Simulation summary

clean Ru(0001), reaction AlMe3 → C3H8Al* + H* (by C-H scission; AlMe3 = trimethylaluminium) at a full inhibitor layer of butanethiol (bound by BuSH → C4H9S* + ½ H2; 5.7 per nm²), less one molecule per cell,, 1.57 nm² periodic slab model / r2SCAN+rVV10 (remark: not checked against measurements; other bonds change too) / reaction energy from the separated reactants to the adsorbed products -1.69 eV
amorphous InGaZnO4 (cooled at 3 K/ps), O atom (bonded to 1 In, 1 Ga and 1 Zn; 2.86 Å from the defect) at an O vacancy holding one H (charge -1; as H on metal; the missing O was bonded to 1 In, 1 Ga and 2 Zn; nearest metals Ga at 1.7 Å, Zn at 1.9 Å, In at 2.4 Å, Zn at 2.5 Å and Ga at 3.5 Å) / LAK on r2SCAN geometries (remark: such values missed their lab check; a learned potential made the glass; it may ionize in a larger cell; metals trap two of the electrons, and in HSE06 such forms are almost never as stable as charge +1) / ¹⁷O quadrupole coupling constant (C_Q) 4.50 MHz
gas-phase dissociative ionization e⁻ + AlMe3(thf) → AlMe2(thf) + CH3⁺ + 2 e⁻, thf: tetrahydrofuran / B2GP-PLYP-D3(BJ)//ωB97X-D3(BJ) (remark: not checked against measurements) / 0 K thermochemical limit for the reaction 13.39 eV
an O vacancy holding two H in amorphous In-Ga-Zn oxide (In:Ga:Zn = 5:1:3), mean over sites / HISS (remark: a learned potential made the glass; not checked against measurements) / (2+/0) CTL below the CBM -0.57 eV / (+2/0) charge transition level below the conduction band minimum, after any downhill hop in each charge state -0.42 eV
vitreous GeS2, reaction Ge-S + H2O → Ge-OH + H-S of one molecule with one Ge-S bond, average of 3 typical bonds / rev-vdW-DF2 on r2SCAN+rVV10 geometries (remark: barely checked against measurements; a learned potential made the glass; probably about 0.2 eV too low, to judge by coupled cluster on molecules; a higher saddle may lie on the way; at some sites a higher saddle may lie on the way) / ΔE‡ (relative to the separated gas molecule and glass) 0.75 eV
gas-phase ion-pair formation e⁻ + GaH3(NCMe) → GaH3⁻ + MeCN⁺ + e⁻, NCMe: acetonitrile / PBE0-D3(BJ)//ωB97X-D3(BJ) (remark: not checked against measurements) / 0 K thermochemical limit for the reaction 12.03 eV
HfSiO4 (space group No. 141), O-site vacancy (V_O), charge +1, spin 1/2, about Cs symmetry, nucleus: O with 1 Si at 1.66 Å and 2 Hf at 2.14 to 2.26 Å, 3.88 Å from the atom with the most spin / HSE06 (remark: this charge is never the stable one) / smallest-magnitude principal value of the ¹⁷O hyperfine tensor -6.74 MHz / principal component of A(¹⁷O) with the second-largest magnitude -6.78 MHz / ¹⁷O A-tensor eigenvalue of largest magnitude -11.5 MHz / core-polarisation term of the isotropic ¹⁷O HFCC 0.83 MHz
bare Si(100) p(2×2) surface with tilted dimers, C atom (bonded to 2 H, O and C; C-O 1.50 Å, C-C 1.50 Å) of intact adsorbed Si(OEt)4, adsorbed at an areal density of 0.85/nm² / HSE06 ΔSCF on r2SCAN+rVV10 geometries (remark: its lab check passed, but had no case like this; at best metastable, as a reacted form is lower; less sure, as electrons probably drifted into a level that the hole pulls down) / C 1s core-level binding energy (CLBE, from the surface's pre-adsorption vacuum level, aligned to one measured peak) 292.09 eV
the reaction SiIN(CH3)2* → SiN(CH3)2* + I* on Si-terminated tetragonal WSi2(112) / harmonic transition-state theory on r2SCAN+rVV10//rev-vdW-DF2 (remark: the same calculation in rev-vdW-DF2 missed its lab check on barriers) / 200 °C forward rate constant, log10(k/s⁻¹) 11.2 / 300 °C forward rate constant, log10(k/s⁻¹) 11.4 / 400 °C forward rate constant, log10(k/s⁻¹) 11.5 / log10 of the reverse rate coefficient in s⁻¹ per surface site at 300 °C, for unit coverages of the reacting species 9.7
Si-terminated tetragonal MoSi2(112) with N substituted for one first-layer Si atom, N moves off-site on relaxation / rev-vdW-DF2 / signed vertical distance of N above the clean slab's top atoms -0.31 Å / N off-centering distance 1.45 Å / shortest N–Si distance 1.84 Å / shortest N–Mo distance 2.04 Å / N Bader charge -1.77 e / maximum host-atom displacement Δr_max 0.53 Å
silyl-transfer reaction WF6 + SiH2Cl2 → W(SiHCl2)F5 + HF in the gas phase / r2SCAN-D4//ωB97X-D3(BJ) (remark: not checked against measurements) / 298 K activation enthalpy for the singlet channel measured from the separated-reactant asymptote 202.7 kJ/mol
tetragonal (P42/nmc) Hf0.5Zr0.5O2 with Er on 6.25% of the cation sites and compensating vacancies on 1.56% of the O sites, stress-free, one quasi-random Hf15Zr15Er2O63 cell / LDA (remark: not checked against measurements) / average high-frequency dielectric constant ε_∞ 5.35